HSE06 on r²SCAN geometries gives an O atom (bonded to 1 In, 1 Ga and 2 Zn; 3.35 Å from the defect) at an O vacancy holding two H (charge +2; as one H on metal and a hydroxyl; the missing O was bonded to 1 In, 1 Ga and 1 Zn; nearest metals Ga at 1.8 Å, Zn at 2.1 Å, In at 2.1 Å, Ga at 3.0 Å and Zn at 3.6 Å) in amorphous In-Ga-Zn-O (In:Ga:Zn = 2:1:1) (remark: such values missed their lab check; a learned potential made the glass; includes a lasting rearrangement of the glass) a ¹⁷O C_Q of 1.79 MHz.
r²SCAN predicts that an O atom (bonded to 2 In and 1 Ga; 3.19 Å from the defect) at an O vacancy (charge +2; the missing O was bonded to 2 In and 2 Ga; nearest metals Ga at 2.2 Å, In at 2.6 Å, In at 2.7 Å, Ga at 2.7 Å and Ga at 3.4 Å) in amorphous In-Ga oxide (In:Ga = 2:1) (remark: such values missed their lab check; a learned potential made the glass) has a ¹⁷O C_Q of 3.85 MHz and an EFG tensor asymmetry of 0.18.
r²SCAN gives an O atom (bonded to 3 In and 1 Ga; 2.57 Å from the defect) at an O vacancy holding one H (charge +1; as H on metal; the missing O was bonded to 2 In and 2 Ga; nearest metals In at 2.0 Å, Ga at 2.3 Å, In at 2.3 Å, Ga at 2.4 Å and In at 2.9 Å) in amorphous In-Ga-Zn oxide (In:Ga:Zn = 3:2:1) (remark: such values missed their lab check; a learned potential made the glass; the sign means little, as η is near 1) a ¹⁷O C_Q of 1.69 MHz and an EFG tensor asymmetry of 0.92.
r²SCAN predicts that an O atom (bonded to 1 In, 1 Ga and 1 Zn; 3.92 Å from the defect) at interstitial H (charge -1; as a hydroxyl; nearest metals In at 2.6 Å, In at 2.7 Å, In at 3.0 Å, In at 3.0 Å and In at 3.1 Å) in amorphous In-Ga-Zn-O (In:Ga:Zn = 3:1:2) (remark: such values missed their lab check; a learned potential made the glass; the structure isn't a minimum in HSE06; it may ionize in a larger cell; metals trap two of the electrons, and in HSE06 such forms are almost never as stable as charge +1; includes a lasting rearrangement of the glass) has a ¹⁷O C_Q of 5.90 MHz and an EFG tensor asymmetry of 0.44.
r²SCAN predicts that an O atom (bonded to 2 In and 1 Zn; 3.16 Å from the defect) at interstitial H (charge +1; as a hydroxyl; nearest metals Ga at 2.5 Å, Ga at 2.6 Å, In at 2.6 Å, In at 2.7 Å and In at 2.7 Å) in amorphous phase of InGaZnO4 (3 K/ps quench) (remark: such values missed their lab check; a learned potential made the glass) has a ¹⁷O C_Q of 4.40 MHz and an EFG tensor asymmetry of 0.85.
HSE06 on r²SCAN geometries gives an O atom (bonded to 1 In, 1 Ga and 1 Zn; 2.37 Å from the defect) at an O vacancy holding two H (charge 0; as two H on metals; the missing O was bonded to 3 In; nearest metals In at 2.1 Å, In at 2.1 Å, In at 2.1 Å, Ga at 3.2 Å and Zn at 3.7 Å) in amorphous In-Ga-Zn-O (In:Ga:Zn = 1:2:1) (remark: such values missed their lab check; a learned potential made the glass) a ¹⁷O C_Q of 5.65 MHz.
r²SCAN gives an O atom (bonded to 2 In and 2 Zn; 2.66 Å from the defect) at interstitial H (charge +1; as a hydroxyl; nearest metals Zn at 2.3 Å, In at 2.5 Å, Zn at 2.7 Å, Zn at 2.7 Å and Zn at 2.8 Å) in amorphous In-Zn-O with In:Zn = 1:3 (remark: such values missed their lab check; a learned potential made the glass; includes a lasting rearrangement of the glass) a ¹⁷O C_Q of 1.80 MHz and an EFG tensor asymmetry of 0.29.
r²SCAN predicts that an O atom (bonded to 3 Ga at 1.87 to 1.93 Å) (the higher in coupling of 2 such) in amorphous Ga2O3 (defect-free, quenched sample 1) (remark: such values missed their lab check; a learned potential made the glass) has a ¹⁷O C_Q of 6.70 MHz and an EFG tensor asymmetry of 0.15.
LAK on r²SCAN geometries gives an O atom (bonded to 3 Ga at 1.85 to 1.96 Å) in amorphous In-Ga-Zn-O (In:Ga:Zn = 1:3:2) (defect-free, quenched sample 4) (remark: such values missed their lab check; a learned potential made the glass) a ¹⁷O C_Q of 5.26 MHz.
LAK on r²SCAN geometries gives an O atom (bonded to 3 In at 2.05 to 2.12 Å) in amorphous In-Ga-Zn-O (In:Ga:Zn = 2:2:1) (defect-free, quenched sample 8) (remark: such values missed their lab check; a learned potential made the glass) a ¹⁷O C_Q of -2.97 MHz.
r²SCAN gives an O atom (bonded to 1 In, 1 Ga and 2 Zn; 3.93 Å from the defect) at an O vacancy holding one H (charge -1; as H on metal; the missing O was bonded to 3 In and 1 Ga; nearest metals Ga at 1.6 Å, In at 2.2 Å, In at 2.4 Å, In at 2.5 Å and Ga at 3.4 Å) in amorphous In-Ga-Zn oxide (In:Ga:Zn = 2:1:2) (remark: such values missed their lab check; a learned potential made the glass; it may ionize in a larger cell; metals trap two of the electrons, and in HSE06 such forms are almost never as stable as charge +1; includes a lasting rearrangement of the glass) a ¹⁷O C_Q of 2.44 MHz and an EFG tensor asymmetry of 0.76.
LAK on r²SCAN geometries predicts that an O atom (bonded to 3 Ga and 1 Zn; 3.82 Å from the defect) at interstitial H (charge +1; as a hydroxyl; nearest metals Ga at 2.4 Å, Zn at 2.8 Å, In at 2.8 Å, In at 3.4 Å and In at 3.5 Å) in amorphous In-Ga-Zn-O (In:Ga:Zn = 2:3:1) (remark: such values missed their lab check; a learned potential made the glass) has a ¹⁷O C_Q of -2.06 MHz.
HSE06 on r²SCAN geometries predicts that an O atom (bonded to 3 Ga; 3.50 Å from the defect) at interstitial H (charge -1; as a hydroxyl; nearest metals Zn at 2.5 Å, Ga at 2.6 Å, Zn at 2.6 Å, Zn at 2.6 Å and Zn at 2.6 Å) in amorphous Ga-Zn oxide (Ga:Zn = 1:1) (remark: such values missed their lab check; a learned potential made the glass; it may ionize in a larger cell; metals trap two of the electrons, and in HSE06 such forms are almost never as stable as charge +1; includes a lasting rearrangement of the glass) has a ¹⁷O C_Q of 5.99 MHz.
r²SCAN gives an O atom (bonded to 3 Ga; 2.40 Å from the defect) at an O vacancy holding two H (charge 0; as two H on metals; the missing O was bonded to 3 Ga; nearest metals Ga at 1.6 Å, Ga at 2.0 Å, Ga at 2.1 Å, Ga at 3.5 Å and Ga at 3.5 Å) in amorphous Ga-Zn-O with Ga:Zn = 5:1 (remark: such values missed their lab check; a learned potential made the glass) a ¹⁷O C_Q of 3.63 MHz and an EFG tensor asymmetry of 0.30.
r²SCAN with semicore states gives an O atom (bonded to 4 In at 2.09 to 2.28 Å) in amorphous In-Ga-Zn-O (In:Ga:Zn = 10:1:1) (defect-free, quenched sample 1) (remark: such values missed their lab check; a learned potential made the glass) a ¹⁷O C_Q of -2.70 MHz.
r²SCAN predicts that an O atom (bonded to 4 In; 3.54 Å from the defect) at an O vacancy holding one H (charge -1; as H on metal; the missing O was bonded to 4 In; nearest metals In at 2.1 Å, In at 2.3 Å, In at 2.3 Å, In at 2.6 Å and Ga at 3.1 Å) in amorphous In-Ga-O with In:Ga = 1:1 (remark: such values missed their lab check; a learned potential made the glass; it may ionize in a larger cell; metals trap two of the electrons, and in HSE06 such forms are almost never as stable as charge +1) has a ¹⁷O C_Q of 2.10 MHz and an EFG tensor asymmetry of 0.53.